Computed values

Within PW6B95-D3(BJ)//ωB97X-D3(BJ), the gas-phase ligand exchange W((CH3)3CN)2(N(CH3)2)2 + Si2H6 → WH((CH3)3CN)2(N(CH3)2) + CH3N(CH3)SiH2SiH3 (remark: not checked against measurements) is found to have an activation enthalpy at 298 K relative to the separated reactants on the singlet surface of 27.4 kJ/mol.
the gas-phase silylation reaction WO₂Cl₂ + SiHCl₃ → WO₂(SiCl₃)Cl + HCl was studied in r2SCAN-D4//ωB97X-D3(BJ) (remark: not checked against measurements), where its activation enthalpy at 298 K relative to the separated reactants on the singlet surface equals 168.8 kJ/mol.
Within ωB97M-V//ωB97X-D3(BJ), the gas-phase ligand exchange Ta((CH3)3CN)(N(CH3)2)3 + SiH(CH3)3 → TaH((CH3)3CN)(N(CH3)2)2 + Si(CH3)3(N(CH3)2) (remark: not checked against measurements) is found to have an activation enthalpy at 298 K relative to the separated reactants on the singlet surface of 43.0 kJ/mol.
the exchange reaction Ti(CH₃)Cl₃(g) + AlCl₃(g) → TiCl₄(g) + Al(CH₃)Cl₂(g) was studied in PW6B95-D3(BJ)//ωB97X-D3(BJ) (remark: not checked against measurements), where its activation enthalpy at 298 K relative to the separated reactants on the singlet surface equals -7.9 kJ/mol.
Within PW6B95-D3(BJ)//ωB97X-D3(BJ), the gas-phase formation of Ta(CH₃)₃I₂ and HCl from Ta(CH₃)₃ClI and HI by protonolysis (remark: the same calculation in ωB97M-V missed its lab check on activation energies) is found to have an activation enthalpy at 298 K relative to the separated reactants on the singlet surface of 50.3 kJ/mol.
Within PW6B95-D3(BJ)//ωB97X-D3(BJ), the gas-phase formation of TaH₃Cl₂ and CH₄ from TaH₂(CH₃)Cl₂ and H₂ by protonolysis (remark: the same calculation in ωB97M-V missed its lab check on activation energies) is found to have an activation enthalpy at 298 K relative to the separated reactants on the singlet surface of 69.6 kJ/mol.
Within r2SCAN-D4//ωB97X-D3(BJ), the gas-phase protolysis TaF5 + PH3 → Ta(PH2)F4 + HF (remark: the same calculation in ωB97M-V missed its lab check on activation energies; the saddle lies below the separated products) is found to have an activation enthalpy at 298 K relative to the separated reactants on the singlet surface of 104.4 kJ/mol.
the gas-phase protolysis Nb((CH3)3CN)(N(CH3)2)3 + N2H4 → Nb((CH3)3CN)(N(CH3)2)2(NH2NH) + HN(CH3)2 was studied in PW6B95-D3(BJ)//ωB97X-D3(BJ) (remark: the same calculation in ωB97M-V missed its lab check on activation energies), where its activation enthalpy at 298 K relative to the separated reactants on the singlet surface equals 11.4 kJ/mol.